First-principles data

With DFT (r2SCAN), we obtain for Si substituting for Cu at the Σ5 (310)[001] symmetric tilt grain boundary in θ-CuAl2 (2.2 solute atoms per nm²) (remark: may include another fault beside the boundary; the solute's site lies off the boundary plane) a closest Si-Cu approach of 2.33 angstrom, a closest Si-Al approach of 2.55 angstrom, a QTAIM (Bader) atomic charge of the Si solute of -2.02 e and a solute-induced expansion normal to the boundary (relative to the clean boundary) of 0.08 angstrom.